CSi5N8 (I-4) by HSE06@PBE => computed band gap 3.7 eV
NaLaPI (P4/mmm), with the lattice vectors of NaLaAsI by PET-OMat-S (machine-learned potential) => shear modulus (Hill average) 21.17 GPa, Young's modulus (Hill average) 52.60 GPa, elastic constant C11 76.06 GPa, elastic constant C12 29.19 GPa, elastic constant C13 10.23 GPa, elastic constant C33 60.85 GPa
CuInAg (I4mm), with the lattice vectors of CuInSn by rev-vdW-DF2 (remark: doubtful) => mean Fermi velocity 10.72 10⁵ m/s
Si5GeN8 (Pm), (001)-plane biaxial strain: -3% by GFN1-xTB (tight binding) => computed smallest direct gap 4.153 eV
YLuSi2O7 (C2) by DFT (PBE) => electron effective mass 0.49 m_e
SnSi2Ge3 (I-4m2), +3% biaxial strain in the (001) plane, other dimensions held by TPSS => computed band gap 0.0 eV
CoPdSi4 (R-3m), -1% [0001] uniaxial strain by AM05 (remark: doubtful: the average over energy may be far from the value at the Fermi level itself, and can even change the other way) => density of states within about 0.4 eV of the Fermi level 0.227 states/eV per atom
Ga4InN5 (R-3m), (0001)-plane biaxial strain: +1% by DFT (PBEsol) => hole mass (harmonic mean over directions) 0.641 m_e, energy relative to the unstrained cell 3.185 meV/atom, mean in-plane stress, positive in tension 4.994 GPa
WMoSTe3 (P3m1), +2% [11-20] uniaxial strain by GW (G0W0@PBE) => computed band gap 0.8 eV
Zn2SiGeN4 (Pc), +2% biaxial strain in the (001) plane by HSE06@PBE => computed smallest direct gap 3.945 eV
ZrGeO4 (Cmmm), +1% uniaxial strain along [100] by HSE06@PBE => computed band gap 3.2 eV
Sn2CSi5 (P-42m) by SevenNet-0 (machine-learned potential) => formation energy 0.3 eV/atom